Computed values

C2 Hf1 Zr1 (R$\bar{3}$m, No. 166) (+2% biaxial strain in the (0001) plane, other dimensions held) was studied in GGA-PBEsol, where its min. optical phonon freq. at Γ (imag. as negative) equals 154.1 cm^-1.